DFT results

HSE06 hybrid DFT run on Ba₂YAgO₄ (P4/mmm, no. 123) finished: average volume per atom = 20 Å³/atom
EAM (force field) run on PtAgCu2 (Pmm2) finished: G_VRH = 39.02 GPa, VRH Young's modulus = 107.4 GPa, polycrystalline Poisson's ratio ν (Hill average) = 0.376, longitudinal wave velocity of the polycrystalline aggregate = 3.909 km s⁻¹, speed of sound (shear waves, polycrystal) = 1.744 km s⁻¹, Debye temperature from elastic constants = 243.6 K
DFT-LDA run on SiP₂O₇ (P6₃/m, no. 176) finished: calculated direct gap E_g,dir = 5.999 eV
HSE06 hybrid DFT run on Fe₈Co₄SiGe₃ (P4̄3m, no. 215) finished: electronic DOS in a window of about ±0.4 eV centered on the Fermi energy = 0.475 states/eV per atom, spin polarisation of the electronic states near the Fermi level = -53.76 %, maximum spin magnetic moment on a single atom = 3.240 Bohr magnetons
HSE06 hybrid DFT run on BaPbAl₄S₈ (P422, no. 89), (100) in-plane biaxial strain of +3% finished: calculated direct gap E_g,dir = 4.057 eV, strain-induced change in total energy = 11.37 meV per atom, average of the two in-plane principal stresses (tension taken as positive) = 2.420 GPa
optPBE-vdW run on PtNi2Ge4 (R-3m), -1.2% biaxial strain in the (0001) plane finished: electronic DOS in a window of about ±0.2 eV centered on the Fermi energy = 0.385 states/eV per atom, strain-induced change in total energy = 3.469 meV per atom, average of the two in-plane principal stresses (tension taken as positive) = -2.795 GPa
MACE-MPA-0 (machine-learned potential) run on Zr₄Ti₂WBi (Amm2, no. 38) finished: E_f = 0.0 eV per atom
HSE06+BSE run on Xe (Im3̄m, no. 229) finished: binding energy of the first direct exciton = 1.575 eV, energy of the first bright exciton = 5.804 eV, RI at 589 nm (incl. excitons) = 1.598; vs measured: Xe (solid, Fm-3m): exciton binding energy = 1.02 eV (depends on the exciton model applied), refractive index = 1.443 (at 546.1 nm, solid at the triple point)
HSE12s run on WS₃ (P1̄, no. 2) finished: calculated energy gap = 0.0 eV
r2SCAN meta-GGA run on ZnHgV₂O₇ (C2, no. 5), 33% unlike-species pairs, C2 ordering finished: E_f = -2.0 eV per atom
BEEF-vdW run on Nb₂Ir₅Mn (Amm2, no. 38) finished: electronic DOS in a window of about ±0.2 eV centered on the Fermi energy = 0.613 states/eV per atom, spin polarisation of the electronic states near the Fermi level = -12.90 %, maximum spin magnetic moment on a single atom = 2.700 Bohr magnetons
DFT (PBEsol) run on Ca₄Sb₂S (I4/mmm, no. 139) finished: average volume per atom = 30 Å³/atom